DFT results

| Compound | Case | Functional | Remark | Result |
|---|---|---|---|---|
| two-atom system of uncharged N and Os in free space | energy: CM frame, scattering: classical, potential: repulsive part, state: lowest found | scalar-relativistic PBE0 | not checked against measurements | momentum-transfer cross section (at 100 eV) 2.60 Å²; momentum-transfer cross section (at 300 eV) 1.66 Å²; momentum-transfer cross section (at 1000 eV) 0.871 Å²; momentum-transfer cross section (at 3000 eV) 0.417 Å² |
| one rhenium atom on an unsupported 1H-WSe₂ monolayer with a pair of selenium vacancies stacked directly above one another in the two faces | - | r2SCAN+rVV10 | this method missed its lab check | energy relative to bulk Re (at its deepest site) 3.39 eV; energy relative to bulk Re (at the transition state for passing through) 4.72 eV; energy relative to an adatom on the pristine sheet (at its deepest site) -3.74 eV; energy relative to an adatom on the pristine sheet (at the transition state for passing through) -2.42 eV |